[RPBE] an O vacancy near the interface of SiO2 on the polar faces of GaN, 6.1 Å into the amorphous SiO2 from interface 1, the Ga face, (0001), of GaN against SiO2, total charge 0, reaction: Si-Si + H2 → Si-H + H-Si (remark: one path at one site in one model; may include a change elsewhere in the stack; not checked against measurements): forward energy barrier = 2.15 eV, reverse barrier = 3.83 eV, energy of reaction (final minus initial state) = -1.68 eV
[HSE06 on r2SCAN geometries] Ru atom inserted into amorphous GeSe, Fermi level in the centre of the gap (remark: not checked against measurements; a learned potential made the glass): thermodynamically stable charge state = 0.00 e
[DD-PBE0 on HSE06 geometries] wurtzite GaN (No. 186), V(N)–Li(Ga), q = 0, S = 1/2, approximate Cs symmetry (remark: this charge is never the stable one): spin population summed over all Ga atoms = 0.61 electrons, spin population summed over all Li atoms = 0.06 electrons, spin population summed over all N atoms = 0.34 electrons
[transition-state theory on RPBE-D3(0) on r2SCAN+rVV10 geometries] one H2O molecule on free-standing graphene with a four-atom hole (one C and its three neighbours) (remark: not checked against measurements; assumes that the spin changes freely; rough, by a factor of ten or more; no tunnelling): log10 of the permeation rate per pore in s⁻¹ from the gas at 1 bar and 25 °C = -56.2, log10 of the permeation rate per pore in s⁻¹ from the gas at 1 bar and 400 °C = -22.3
[HISS] V_O–2F complex near the a-SiO2/β-Ga2O3(-201) interface, depth 1.0 Å in β-Ga2O3 (from interface 1) (remark: one site in one model; not checked against measurements): total energy gain from adding 2 free F atoms, charge state +1 throughout = 8.72 eV, total energy gain from adding 2 free F atoms, charge state 0 throughout = 11.42 eV, binding energy (positive if bound) relative to 2 free F atoms (Fermi level at the VBM of β-Ga2O3) = 4.04 eV, binding energy (positive if bound) relative to 2 free F atoms (Fermi level at mid-gap of β-Ga2O3) = 7.88 eV, binding energy (positive if bound) relative to 2 free F atoms (Fermi level at the CBM of β-Ga2O3) = 11.42 eV
[r2SCAN+rVV10] SiO2 (amorphous, F coverage 4.1 nm⁻²), etch step (*O)3SiF + HF(g) + HF(g) → (*O)2SiF2 + *OH + HF(g) (HF breaking the Si-O back bond, with a second HF as the proton's relay), central Si with r(Si–F) = 1.56 Å and r(Si–O) = 1.61, 1.62, 1.64 Å before reaction, scissile bond 1.64 Å, A_cell = 1.45 nm² (remark: one patch of a glass that a learned potential made; one site of one small amorphous model; the surface is metastable, as it has a lower form; charges from the smooth valence density): q_Bader(reacting O) at the TS = -1.56 e, q_Bader(reacting Si) at the TS = 3.27 e
[DFT (r2SCAN)] hexagonal titanium boride TiB2 (No. 191), AlB2-type phase, stretched in the [0001] direction under uniaxial stress conditions (remark: past the first instability in r2SCAN): lateral strain normal to both the tensile axis and [2-1-10] at 27.5% elongation = -1.9 %, lateral strain normal to both the tensile axis and [2-1-10] at 30% elongation = -2.0 %, lateral strain normal to both the tensile axis and [2-1-10] at 32.5% elongation = -2.1 %, lateral strain normal to both the tensile axis and [2-1-10] at 35% elongation = -2.2 %, lateral strain normal to both the tensile axis and [2-1-10] at 37.5% elongation = -2.4 %, lateral strain normal to both the tensile axis and [2-1-10] at 40% elongation = -2.5 %
[PBEsol ΔSCF on HSE06+D3(BJ) geometries] amorphous HfO2 on single-layer MoS2, O atom (bonded to 2 Hf at 1.97 to 1.98 Å with an angle of 102°; 0.0 Å from the defect's centre; 1.2 Å into the amorphous HfO2 from the interface) at an O dangling bond (backed by two Hf) (charge -1; 1.2 Å into the amorphous HfO2 from the interface) in a stack (remark: atoms' shifts narrowly missed their lab check; one small model of the interface): O 1s core-level shift relative to the same atom in the defect-free structure = -2.42 eV, contribution of initial-state effects to the oxygen 1s XPS shift compared with the same atom without the defect = -1.63 eV, final-state term of ΔE_B(O 1s) relative to the same atom in the defect-free model = -0.79 eV
[RPBE on rescaled r2SCAN geometries] cubic niobium carbide NbC (No. 225), F at a vacancy trap on the Nb sublattice (remark: not checked against measurements): log10 of the vacancy-to-host-atom ratio at which half of the fluorine is trapped at 100 °C = -48.7, log10 of the vacancy-to-host-atom ratio at which half of the fluorine is trapped at 400 °C = -27.2, log10 of the vacancy-to-host-atom ratio at which half of the fluorine is trapped at 800 °C = -17.2
[HSE06 on r2SCAN geometries] In-Ga-Zn oxide (amorphous, 5:1:3 metal atomic ratio), O atom (bonded to 3 In and 1 Zn; 3.27 Å from the defect) at interstitial H (charge -1; as a hydroxyl; nearest metals In at 2.3 Å, Zn at 2.5 Å, In at 2.5 Å, In at 2.7 Å and Zn at 3.0 Å) (remark: such values missed their lab check; a learned potential made the glass; metals trap two of the electrons, and in HSE06 such forms are almost never as stable as charge +1; includes a lasting rearrangement of the glass): oxygen-17 quadrupolar coupling C_Q = -0.87 MHz
[PBEsol on HSE06 geometries] amorphous SiO2 film on amorphous InGaZnO4, C on O's site with added H (charge +5; 5.2 Å into the amorphous InGaZnO4 from the interface; nearest its centre are C at 1.3 Å, H at 1.3 Å and O at 1.5 Å) in a stack (remark: atoms' shifts narrowly missed their lab check; one small model of the interface; includes a wider rearrangement of the stack; an unsure alignment; atoms move off their sites): initial-state Ga 2p binding energy shift due to the defect, for a single atom 4.0 Å from the defect centre = 0.48 eV, defect-induced O 1s BE shift without final-state effects (one atom 4.1 Å from the defect center, lower signed value of the 2 site types there) = -0.46 eV, defect-induced initial-state O 1s binding-energy shift for one atom 4.1 Å from the defect center (higher-valued of 2 site types at that distance) = 1.03 eV, initial-state O 1s binding energy shift due to the defect, for a single atom 4.2 Å from the defect centre = 0.11 eV, initial-state Ga 2p binding energy shift due to the defect, for a single atom 4.3 Å from the defect centre = 0.46 eV
[r2SCAN with HSE06 band edges] tetragonal hafnium oxide HfO2 (No. 137), Y(Hf) center, under the most favourable growth conditions for the dopant, Δμ_Y = -8.58 eV and Δμ_Hf = -9.07 eV relative to the elemental phases (remark: not checked against measurements): defect formation energy ΔH_D,q (q = +1, E_F = E_V) = 0.33 eV
[hybrid DFT (HSE06)] anatase TiO2 (I41/amd), F on O's site next to Y on Ti's site, charge +1, spin 1/2, about C2v symmetry (remark: a lower, rearranged state exists): spin population summed over all F atoms = 0.00 electrons, spin population summed over all O atoms = 1.05 electrons, spin population summed over all Ti atoms = -0.05 electrons, spin population summed over all Y atoms = 0.00 electrons
[hybrid DFT (HSE06)] hexagonal La2O3, Co(La) center, charge +3, spin 5/2, about Cs symmetry, nucleus: O with 1 Co at 1.80 Å and 3 La at 2.59 to 2.75 Å, 1.8 Å from the atom with the most spin, mean of 2 alike (remark: a lower, rearranged state exists): principal component of A(¹⁷O) with the smallest absolute value = -9.46 MHz, ¹⁷O principal hyperfine coupling constant (middle by magnitude) = -15.4 MHz, largest-magnitude principal value of the ¹⁷O hyperfine tensor = -17.6 MHz, core-polarisation term of the isotropic ¹⁷O HFCC = 12.5 MHz
[DFT (r2SCAN)] In-Ga-Zn oxide (amorphous, 5:1:6 metal atomic ratio), Zn atom (bonded to 4 O; to 5 O without the defect; 3.76 Å from the defect) at an O vacancy holding one H (charge -1; as H on metal; the missing O was bonded to 4 Zn; nearest metals Zn at 1.8 Å, Zn at 1.9 Å, Zn at 2.1 Å, Zn at 2.1 Å and Ga at 3.5 Å) (remark: such values missed their lab check; a learned potential made the glass; it may ionize in a larger cell; metals trap two of the electrons, and in HSE06 such forms are almost never as stable as charge +1): ⁶⁷Zn quadrupolar coupling constant C_Q = -18.1 MHz, η_Q = 0.57
[PBEsol on rescaled r2SCAN geometries] TiSi2 (Cmcm), cleavage on the (010) plane, C49 structure, axes a < c < b, cut between atomic planes 1.57 Å apart, with Si outermost on both sides (remark: not checked against measurements): Griffith work of fracture after relaxation in a 1×1 in-plane cell (both fracture surfaces together) = 3.84 J/m², rigid W_sep (both faces together, unrelaxed) = 3.93 J/m², σ_max of the rigid traction–separation curve (estimated at the r²SCAN peak position) = 29.4 GPa